Computed values

| crystal | case | method | remark | E_elec(products) − E_elec(reactants) [eV] | reaction free energy ΔG(T = 200 °C, pi = 1 bar for each gas) [eV] | reaction free energy ΔG(T = 300 °C, pi = 1 bar for each gas) [eV] | reaction free energy ΔG(T = 400 °C, pi = 1 bar for each gas) [eV] |
|---|---|---|---|---|---|---|---|
| reaction 5 TaCl5(g) + 25/4 N2H4(g) → Ta5N6(s) + 13/4 N2(g) + 25 HCl(g) | - | RPBE//rev-vdW-DF2 | this method missed its lab check, putting depositions too far uphill | 5.96 | -7.14 | -9.25 | -11.39 |
| the reaction Ru(acac)3(g) + 3/4 AlH3(N(CH3)3)(g) → Ru(s) + 3/4 AlH3(g) + Hacac(g) + 19/4 C2H4(g) + 2 CO2(g) + 3/4 HCN(g) | Hacac: acetylacetone (enol), acac: acetylacetonate | rev-vdW-DF2 | this method missed its lab check, putting depositions too far uphill | 4.88 | -1.42 | -2.60 | -3.76 |
| WO2Cl2(g) + 10 SiH3Cl(g) → WSi2(s) + 6 SiCl2(g) + 2 SiO(g) + 15 H2(g) | - | rev-vdW-DF2 | this method missed its lab check, putting depositions too far uphill | 8.41 | 0.64 | -0.80 | -2.25 |
| reaction Rh(CH2CHCHCH2)Cp(g) + 9/2 N2H4(g) → Rh(s) + 9 HCN(g) + 10 H2(g) | - | r2SCAN+rVV10//rev-vdW-DF2 | this method missed its lab check, putting depositions too far uphill | 10.93 | -0.85 | -2.74 | -4.65 |